| Compound | System | Theory | Effective coordination number of N | Mean bond length of N [Å] |
|---|---|---|---|---|
| layered hexagonal (held flat) GaN with Mg on 16.7% of the cation sites and Si on 16.7% of the cation sites | clamped to the wurtzite phase's (0001) plane at 0% biaxial strain, one quasi-random Ga32Mg8Si8N48 cell | r2SCAN+rVV10 | 3.2 | 1.835 |
| Mg/Hf co-substituted wurtzite-type AlN with cation fractions x_Mg = 25% and x_Hf = 25% and the dopants segregated into completely filled [0001] columns | no external stress, supercell composition Al₂₄Mg₁₂Hf₁₂N₄₈ | r2SCAN+rVV10 | 3.8 | 1.972 |
| layered hexagonal (held flat) GaN with Be on 16.7% of the cation sites and Ti on 16.7% of the cation sites | stress-free, one quasi-random Ga32Be8Ti8N48 cell | r2SCAN+rVV10 | 3.4 | 1.899 |
| GaN, layered hexagonal, buckling suppressed by constraint, cation-site dopants Sr (12.5%) and Zr (12.5%) | fully relaxed, single Ga₃₆Sr₆Zr₆N₄₈ SQS | r2SCAN+rVV10 | 3.3 | 1.995 |